First-principles data

* Ga2Al3AsSb4 (Cm), neutral Ga vacancy (next to 4 Sb), 30-atom cell, μ_i = μ_i(pure element): PBEsol (remark: doubtful) ΔE_f 2.0 eV
* Be3Ti (C2/m), neutral Be vacancy (site 2 of 3), in the beryllium-rich limit, using a cell of 36 atoms: PBEsol ΔE_f 1.5 eV
* CoNi2Si6 (Immm), neutral Co interstitial, 36-atom cell, μ_i = μ_i(pure element): PBE (remark: doubtful: it includes the strain energy of another functional's geometry) ΔE_f 0.6 eV
* TiAl3 (C2/m), neutral Al vacancy (next to 12 Al), 24-atom cell, Ti-rich: r²SCAN ΔE_f 0.7 eV
* ScCdInO4 (R3m), neutral Sc-on-Cd antisite, 49-atom cell, from the pure elements: r2SCAN+D3(BJ)-ATM ΔE_f -5.4 eV
* ThRhGa (P31m), neutral Ga antisite on the Rh site (next to 3 Ga and 6 Th), 27-atom cell, μ_i = μ_i(pure element): r²SCAN ΔE_f 1.2 eV
* In3GaN4 (P63mc), neutral O interstitial, 32-atom cell, from the pure elements: LDA ΔE_f 0.7 eV
* Mo5As4 (I4/m), neutral Mo vacancy (12-fold site), in the molybdenum-rich limit, using a cell of 27 atoms: r²SCAN ΔE_f 2.2 eV
* SnPtS2Se2 (P-3m1), neutral S interstitial, 24-atom cell, μ_i = μ_i(pure element): PBE+D3(BJ) ΔE_f 1.6 eV
* Mg2SnGeO6 (R3), neutral Sn vacancy, 40-atom cell, from the pure elements: r2SCAN+D3(BJ) (remark: doubtful: it includes the strain energy of another functional's geometry) ΔE_f 11.1 eV
* CsNbWO6 (Imma), neutral Cs vacancy, 36-atom cell, μ_i = μ_i(pure element): PBEsol ΔE_f 5.3 eV
* WMoS2Se2 (P3m1), neutral Se antisite on the W site (next to 6 S), 36-atom cell, μ_i = μ_i(pure element): PET-OMat-S (machine-learned potential) (remark: doubtful: it includes the strain energy of another functional's geometry) ΔE_f 5.6 eV
* ZrTe2 (P-3m1), neutral Te interstitial, in the tellurium-rich limit, using a cell of 27 atoms: SevenNet-l3i5 (machine-learned potential) (remark: doubtful: it includes the strain energy of another functional's geometry) ΔE_f 2.0 eV
* Cu3Au-type HfRh3, neutral Rh vacancy, in the hafnium-rich limit, using a cell of 32 atoms: PET-OMAD-S (machine-learned potential) ΔE_f 1.2 eV
* SnGeSSe (R3m), neutral Sn vacancy, 28-atom cell, μ_i = μ_i(pure element): PBEsol (remark: doubtful: it relaxed to a cell whose proportions differ from the given one's by over 8%) ΔE_f 0.8 eV
* Li5TaO5 (C2/m), neutral Ta interstitial, 33-atom cell, from the pure elements: r²SCAN (remark: doubtful: it includes the strain energy of another functional's geometry) ΔE_f 5.1 eV